{"formula": "tetragonal Hg4CsP2As", "sg": "P4/mmm, no. 123", "xc": "SG4", "elastic constant C44 [GPa]": 6.99, "Poisson's ratio (Hill average)": 0.356, "longitudinal speed of sound in a polycrystal [km/s]": 2.070, "transverse speed of sound in a polycrystal [km/s]": 0.979, "elastic Debye temperature [K]": 110.6}
{"formula": "Ga5P4Sb", "sg": "I-4m2", "xc": "GFN1-xTB (tight binding)", "elastic constant C44 [GPa]": 39.71, "Poisson's ratio (Hill average)": 0.286, "Vickers hardness (empirical estimate) [GPa]": 4.991, "longitudinal speed of sound in a polycrystal [km/s]": 5.148, "transverse speed of sound in a polycrystal [km/s]": 2.817, "elastic Debye temperature [K]": 325.6}
{"formula": "tetragonal Cd4ZnS4Te", "sg": "I-4, no. 82", "xc": "MACE-MPA-0 (machine-learned potential)", "elastic constant C44 [GPa]": 23.92, "Poisson's ratio (Hill average)": 0.350, "longitudinal speed of sound in a polycrystal [km/s]": 3.809, "transverse speed of sound in a polycrystal [km/s]": 1.829, "elastic Debye temperature [K]": 205.2}
{"formula": "trigonal PbGe8Si3", "sg": "P3m1, no. 156", "xc": "DFT (PBEsol)", "elastic constant C44 [GPa]": 33.74, "Poisson's ratio (Hill average)": 0.249, "longitudinal speed of sound in a polycrystal [km/s]": 4.784, "transverse speed of sound in a polycrystal [km/s]": 2.767, "elastic Debye temperature [K]": 320.2}
{"formula": "rhombohedral SnMgCl6", "sg": "R-3, no. 148", "xc": "PET-MAD-S 1.6 (machine-learned potential)", "elastic constant C44 [GPa]": 27.48, "Poisson's ratio (Hill average)": 0.205, "longitudinal speed of sound in a polycrystal [km/s]": 4.431, "transverse speed of sound in a polycrystal [km/s]": 2.698, "elastic Debye temperature [K]": 309.5}
{"formula": "tetragonal InNb2", "sg": "I4/mmm, no. 139", "xc": "PET-OMat-S (machine-learned potential)", "elastic constant C44 [GPa]": 73.85, "Poisson's ratio (Hill average)": 0.295, "longitudinal speed of sound in a polycrystal [km/s]": 4.926, "transverse speed of sound in a polycrystal [km/s]": 2.657, "elastic Debye temperature [K]": 327.4}
{"formula": "CaAgSeCl", "sg": "R-3m", "xc": "SevenNet-0+D3(BJ) (machine-learned potential)", "elastic constant C44 [GPa]": 23.12, "Poisson's ratio (Hill average)": 0.330}
{"formula": "cubic AgAuCaMg", "sg": "F-43m, no. 216", "xc": "HISS", "elastic constant C44 [GPa]": 11.97, "Poisson's ratio (Hill average)": 0.387, "longitudinal speed of sound in a polycrystal [km/s]": 3.177, "transverse speed of sound in a polycrystal [km/s]": 1.365, "elastic Debye temperature [K]": 164.6}
{"formula": "tetragonal InKMg2S4", "sg": "I-42m, no. 121", "xc": "MACE-MPA-0 (machine-learned potential)", "elastic constant C44 [GPa]": 17.21, "Poisson's ratio (Hill average)": 0.348, "longitudinal speed of sound in a polycrystal [km/s]": 4.303, "transverse speed of sound in a polycrystal [km/s]": 2.076, "elastic Debye temperature [K]": 234.8}
{"formula": "rhombohedral TiSi5C6", "sg": "R3, no. 146", "xc": "PET-OMAD-S (machine-learned potential)", "elastic constant C44 [GPa]": 123.0, "Poisson's ratio (Hill average)": 0.234, "longitudinal speed of sound in a polycrystal [km/s]": 10.55, "transverse speed of sound in a polycrystal [km/s]": 6.220, "elastic Debye temperature [K]": 928.8}
{"formula": "cubic ZnNiHfMg", "sg": "F-43m, no. 216", "xc": "HSE06 hybrid DFT", "elastic constant C44 [GPa]": 70.67, "Poisson's ratio (Hill average)": 0.291, "longitudinal speed of sound in a polycrystal [km/s]": 4.606, "transverse speed of sound in a polycrystal [km/s]": 2.500, "elastic Debye temperature [K]": 329.9}
{"formula": "tetragonal Si3Ge2Sn", "sg": "I-4m2, no. 119", "xc": "DFT (PBEsol)", "elastic constant C44 [GPa]": 56.08, "Poisson's ratio (Hill average)": 0.245, "Vickers hardness (empirical estimate) [GPa]": 6.850, "longitudinal speed of sound in a polycrystal [km/s]": 5.657, "transverse speed of sound in a polycrystal [km/s]": 3.288, "elastic Debye temperature [K]": 382.1}
{"formula": "rhombohedral In2AlGa2As5", "sg": "R3m, no. 160", "xc": "DFT (PBEsol)", "elastic constant C44 [GPa]": 29.45, "Poisson's ratio (Hill average)": 0.274, "Vickers hardness (empirical estimate) [GPa]": 5.042, "longitudinal speed of sound in a polycrystal [km/s]": 4.564, "transverse speed of sound in a polycrystal [km/s]": 2.547, "elastic Debye temperature [K]": 289.2}
{"formula": "InAl2CNO", "sg": "R-3m", "xc": "MACE-MPA-0 (machine-learned potential)", "elastic constant C44 [GPa]": 65.00, "Poisson's ratio (Hill average)": 0.302, "longitudinal speed of sound in a polycrystal [km/s]": 7.596, "transverse speed of sound in a polycrystal [km/s]": 4.046, "elastic Debye temperature [K]": 587.3}
{"formula": "cubic GaCuIrMg", "sg": "F-43m, no. 216", "xc": "HSE12s", "elastic constant C44 [GPa]": 85.88, "Poisson's ratio (Hill average)": 0.371}
{"formula": "LiZrPdGa", "sg": "F-43m", "xc": "SOGGA", "elastic constant C44 [GPa]": 100.6, "Poisson's ratio (Hill average)": 0.277, "longitudinal speed of sound in a polycrystal [km/s]": 5.412, "transverse speed of sound in a polycrystal [km/s]": 3.006, "elastic Debye temperature [K]": 402.4}
{"formula": "tetragonal AlW4Ge", "sg": "I422, no. 97", "xc": "PET-OMAD-S (machine-learned potential)", "elastic constant C44 [GPa]": 135.8, "Poisson's ratio (Hill average)": 0.307, "longitudinal speed of sound in a polycrystal [km/s]": 5.083, "transverse speed of sound in a polycrystal [km/s]": 2.684, "elastic Debye temperature [K]": 362.1}
{"formula": "tetragonal InCuMg2S4", "sg": "I-42m, no. 121", "xc": "PET-MAD-S 1.6 (machine-learned potential)", "elastic constant C44 [GPa]": 33.15, "Poisson's ratio (Hill average)": 0.343, "longitudinal speed of sound in a polycrystal [km/s]": 5.252, "transverse speed of sound in a polycrystal [km/s]": 2.571, "elastic Debye temperature [K]": 306.9}
{"formula": "rhombohedral Mo3W4", "sg": "R-3m, no. 166", "xc": "MACE-MPA-0 (machine-learned potential)", "elastic constant C44 [GPa]": 153.1, "Poisson's ratio (Hill average)": 0.322, "longitudinal speed of sound in a polycrystal [km/s]": 5.883, "transverse speed of sound in a polycrystal [km/s]": 3.015, "elastic Debye temperature [K]": 400.1}
{"formula": "trigonal Nb6CN2", "sg": "P312, no. 149", "xc": "PET-OMAD-S (machine-learned potential)", "elastic constant C44 [GPa]": 118.2, "Poisson's ratio (Hill average)": 0.305, "longitudinal speed of sound in a polycrystal [km/s]": 6.633, "transverse speed of sound in a polycrystal [km/s]": 3.516, "elastic Debye temperature [K]": 492.9}
{"formula": "tetragonal Al4Pd5Mg", "sg": "P4/mmm, no. 123", "xc": "PET-OMat-S (machine-learned potential)", "elastic constant C44 [GPa]": 71.42, "Poisson's ratio (Hill average)": 0.344, "longitudinal speed of sound in a polycrystal [km/s]": 5.034, "transverse speed of sound in a polycrystal [km/s]": 2.453, "elastic Debye temperature [K]": 333.3}
{"formula": "tetragonal Cu2AgAu3", "sg": "P4/mmm, no. 123", "xc": "MACE-MPA-0 (machine-learned potential)", "elastic constant C44 [GPa]": 52.24, "Poisson's ratio (Hill average)": 0.384, "longitudinal speed of sound in a polycrystal [km/s]": 3.356, "transverse speed of sound in a polycrystal [km/s]": 1.456, "elastic Debye temperature [K]": 194.0}
{"formula": "rhombohedral NbW4Ta2", "sg": "R-3m, no. 166", "xc": "PET-OMat-S (machine-learned potential)", "elastic constant C44 [GPa]": 86.86, "Poisson's ratio (Hill average)": 0.351, "longitudinal speed of sound in a polycrystal [km/s]": 4.585, "transverse speed of sound in a polycrystal [km/s]": 2.198, "elastic Debye temperature [K]": 286.5}
{"formula": "trigonal AlIn5P6", "sg": "P3m1, no. 156", "xc": "GFN1-xTB (tight binding)", "elastic constant C44 [GPa]": 20.75, "Poisson's ratio (Hill average)": 0.330, "Vickers hardness (empirical estimate) [GPa]": 3.939, "longitudinal speed of sound in a polycrystal [km/s]": 4.921, "transverse speed of sound in a polycrystal [km/s]": 2.481, "elastic Debye temperature [K]": 280.6}